{"compound": "2D heterostructure SnSe2/BiTeCl", "method": "r²SCAN+rVV10 with HSE06 band edges", "remark": "this method failed a lab check: barrier for holes", "hole barrier from the lower sheet into the upper [eV]": -0.674}
{"compound": "2D heterostructure HfS2/BiTeCl", "method": "r²SCAN+rVV10 with HSE06 band edges", "remark": "this method failed a lab check: barrier for holes", "hole barrier from the lower sheet into the upper [eV]": -0.293}
{"compound": "2D heterostructure GeS/WSi2N4", "method": "r²SCAN+rVV10 with HSE06 band edges", "remark": "this method failed a lab check: barrier for holes", "hole barrier from the lower sheet into the upper [eV]": -0.272}